Simulation summary

According to r2SCAN+D4, InGa2Al3N6 (space group P3m1) has a calculated widest band gap in the vicinity of the Fermi level of 1.634 eV and a calculated highest occupied to lowest unoccupied eigenvalue gap of 1.634 eV.